In2C3N6 (P6_322); r2SCAN meta-GGA; volume 14.0 A^3/atom
C49 TiGe2(010) slab; r2SCAN meta-GGA; E_surf 1.32 J/m^2
AgBaNaSiO4 (P-42_1m); r2SCAN meta-GGA; magnetization M 0.00 Bohr magnetons per atom
In4Mg3Se9 (C2), As atom occupying a Se lattice site; the study of a defect (r2SCAN+rVV10, along one configuration coordinate); room-temperature linewidth of the acceptor emission band 0.37 eV; Huang-Rhys factor of the defect 23.6